{"compound": "TiNiGeSi", "space_group": "Pmn21, orthorhombic", "system": "(100)-oriented surface, film 3.8 angstroms in thickness", "method": "PBEsol", "E_vac − EF [eV]": 4.56}
{"compound": "zircon lutetium orthovanadate", "system": "(110)-oriented surface, film 5.0 angstroms in thickness", "method": "r2SCAN+rVV10", "electron affinity [eV]": 4.49}
{"compound": "Ta3NbO10", "space_group": "P1, triclinic", "method": "MACE-MPA-0 (machine-learned potential)", "average volume per atom [Å^3/atom]": 12.5}
{"compound": "Li4As3PSe8", "space_group": "Cm", "method": "PBEsol", "average volume per atom [Å^3/atom]": 20.3}
{"compound": "SnGeO4", "space_group": "I41/a, tetragonal", "system": "(001)-oriented surface, film 8.2 angstroms in thickness", "method": "PBEsol+D3", "remark": "doubtful: it includes the strain energy of another functional's geometry", "surface energy σ [J m-2]": 1.17}
{"compound": "TcO2", "space_group": "P21/c", "system": "(010) surface, 4.8 Å film", "method": "PBEsol", "surface energy σ [J m-2]": 1.75}
{"compound": "TaNbP2", "space_group": "Imm2, orthorhombic", "system": "neutral phosphorus self-interstitial, pure-element reservoirs, 32-atom supercell", "method": "PBEsol", "defect formation energy [eV]": 3.24}
{"compound": "Au5CuSn6", "space_group": "P-3m1, trigonal", "system": "zinc-on-gold substitution (site 2 of 3), 6.67% Zn doping", "method": "r2SCAN", "electronic density of states near the Fermi level (within about 0.4 eV) [states/eV per atom]": 0.316}
{"compound": "Ge2P2Te", "space_group": "P-3m1, trigonal", "method": "LDA", "electronic density of states near the Fermi level (within about 0.2 eV) [states/eV per atom]": 0.424}
{"compound": "SnPb2SiGe4", "space_group": "I-4, tetragonal", "method": "optB88-vdW", "electronic density of states near the Fermi level (within about 0.4 eV) [states/eV per atom]": 0.097}
{"compound": "KNa2AsO4", "space_group": "I-42m, tetragonal", "method": "r2SCAN", "calculated lowest direct band-gap energy E_dir [eV]": 4.639}
{"compound": "SnSi5", "space_group": "Imm2, orthorhombic", "system": "(010)-oriented surface, H-terminated 5.9 Å slab", "method": "PBEsol", "ionisation energy [eV]": 4.34}